Calculated properties

Crystal	Space group	Functional	Incompressibility [GPa]
triclinic AsSe₃S₂F	#1	r2SCAN+D3(BJ)	14
tetragonal Cu₂AlBSe₄	#82	PET-MAD-S 1.6 (machine-learned potential)	75
rhombohedral Zn₂CdTeO₆	#146	DFT (PBEsol)	151
tetragonal calcium hafnium nitride (CaHfN₂)	#122	DFT (PBEsol)	84